| formula | symmetry | system | method | remark | result |
|---|---|---|---|---|---|
| SnNCl | P3m1 | -3% uniaxial strain along [1-100], other dimensions held | PBE+D3 | - | strain energy per atom 9.331 meV atom⁻¹; stress along the uniaxial loading direction (positive for tension) -5.680 GPa |
| wurtzite cadmium(II) sulfide | No. 186 | +3% biaxial strain in the (0001) plane, other dimensions held | CHGNet 0.3.0+D3(BJ) (machine-learned potential) | - | strain energy per atom 17.50 meV atom⁻¹; mean in-plane stress σ$_∥$ (positive = tensile) 3.400 GPa |
| Zr$_3$Si$_3$N$_8$ | No. 174 | -0.8% biaxial strain in the (0001) plane | PET-MAD-S 1.6 (machine-learned potential) | - | strain energy per atom 1.294 meV atom⁻¹; mean in-plane stress σ$_∥$ (positive = tensile) -1.780 GPa |
| CaAgCoAs$_2$ | No. 119 | -2.25% biaxial strain in the (110) plane, other dimensions held | PET-OMat-S (machine-learned potential) | not the ground state | strain energy per atom 9.829 meV atom⁻¹; mean in-plane stress σ$_∥$ (positive = tensile) -3.871 GPa |
| Ti$_3$CN$_2$ | No. 164 | +1.6% biaxial strain in the (0001) plane, other dimensions held | GFN1-xTB (tight binding) | - | strain energy per atom 9.427 meV atom⁻¹; mean in-plane stress σ$_∥$ (positive = tensile) 8.456 GPa |
| cubic argentous oxide | - | -1.6% biaxial strain in the (110) plane | DFT (PBEsol) | - | strain energy per atom -0.313 meV atom⁻¹; mean in-plane stress σ$_∥$ (positive = tensile) 0.141 GPa |
| 2H-tungsten diselenide | No. 194 | +1.6% uniaxial strain along [1-100], other dimensions held | MACE-MPA-0+D3(BJ) (machine-learned potential) | - | strain energy per atom 3.045 meV atom⁻¹; stress along the uniaxial loading direction (positive for tension) 2.876 GPa |
| Th$_3$Si$_2$ | No. 127 | -2% biaxial strain in the (100) plane | SevenNet-l3i5 (machine-learned potential) | - | strain energy per atom 8.639 meV atom⁻¹; mean in-plane stress σ$_∥$ (positive = tensile) -2.736 GPa |
| ZrNiSi2 | Pmn21 | -1% biaxial strain in the (010) plane | MACE-MPA-0 (machine-learned potential) | - | strain energy per atom 2.052 meV atom⁻¹; mean in-plane stress σ$_∥$ (positive = tensile) -2.322 GPa |
| Si$_3$GeSn$_2$ | No. 44 | +1.5% biaxial strain in the (001) plane | GFN1-xTB (tight binding) | - | strain energy per atom 2.944 meV atom⁻¹; mean in-plane stress σ$_∥$ (positive = tensile) 1.220 GPa |
| copper(I) hydride | No. 186 | -2% biaxial strain in the (10-10) plane | DFT (PBE) | - | strain energy per atom 3.186 meV atom⁻¹; mean in-plane stress σ$_∥$ (positive = tensile) -3.282 GPa |
| In$_4$AlGaAs$_2$Sb$_4$ | No. 8 | -0.5% biaxial strain in the (010) plane | DFT (PBEsol) | - | strain energy per atom 0.475 meV atom⁻¹; mean in-plane stress σ$_∥$ (positive = tensile) -0.482 GPa |
| InB$_2$N$_3$ | No. 36 | -0.75% biaxial strain in the (100) plane | DFT (PBEsol) | - | strain energy per atom 2.143 meV atom⁻¹; mean in-plane stress σ$_∥$ (positive = tensile) -5.579 GPa |
| rhombohedral antimony | No. 166 | +2% biaxial strain in the (0001) plane | DFT (PBE) | - | strain energy per atom 6.925 meV atom⁻¹; mean in-plane stress σ$_∥$ (positive = tensile) 1.755 GPa |
| ordered Ge$_{0.75}$Si$_{0.25}$ | No. 187 | +3% uniaxial strain along [0001], other dimensions held | DFT-LDA | - | strain energy per atom 9.778 meV atom⁻¹; stress along the uniaxial loading direction (positive for tension) 4.631 GPa |
| cesium hexaiodostannate(IV) double perovskite | - | -2% uniaxial strain along [111] | PET-OMat-S (machine-learned potential) | - | strain energy per atom 0.691 meV atom⁻¹; stress along the uniaxial loading direction (positive for tension) -0.242 GPa |
| ordered Zr$_{0.25}$Ti$_{0.75}$O$_2$ | No. 8 | +2% biaxial strain in the (010) plane | CHGNet 0.3.0 (machine-learned potential) | - | strain energy per atom 5.843 meV atom⁻¹; mean in-plane stress σ$_∥$ (positive = tensile) 3.658 GPa |
| ordered W$_{0.5}$Mo$_{0.5}$Al$_5$ | No. 149 | +1.5% uniaxial strain along [1-100] | EAM (force field) | - | strain energy per atom 0.715 meV atom⁻¹; stress along the uniaxial loading direction (positive for tension) 0.844 GPa |
| ordered Li$_4$Sr$_{0.5}$Ca$_{0.5}$B$_2$O$_6$ | No. 10 | +1.5% shear strain between [001] and [010] | DFT (PBE) | - | strain energy per atom 0.214 meV atom⁻¹; shear stress τ 0.406 GPa |
| YInGa$_2$O$_6$ | No. 146 | +3% biaxial strain in the (10-10) plane | DFT (PBE) | - | strain energy per atom 14.41 meV atom⁻¹; mean in-plane stress σ$_∥$ (positive = tensile) 6.245 GPa |
| TlTaS$_3$ | No. 62 | +0.75% uniaxial strain along [100] | DFT (PBEsol) | - | strain energy per atom 0.051 meV atom⁻¹; stress along the uniaxial loading direction (positive for tension) 0.158 GPa |
| AlAg | No. 12 | -0.5% biaxial strain in the (100) plane | PET-MAD-S 1.6 (machine-learned potential) | - | strain energy per atom 0.330 meV atom⁻¹; mean in-plane stress σ$_∥$ (positive = tensile) -0.620 GPa |
| CoNiSi4 | P4/mmm | +2% biaxial strain in the (001) plane, other dimensions held | GFN1-xTB (tight binding) | - | strain energy per atom 9.389 meV atom⁻¹; mean in-plane stress σ$_∥$ (positive = tensile) 4.736 GPa |
| barium titanium oxide | No. 38 | +1.2% biaxial strain in the (001) plane | rigid-ion Morse (force field) | doubtful | strain energy per atom 3.858 meV atom⁻¹; mean in-plane stress σ$_∥$ (positive = tensile) 3.966 GPa |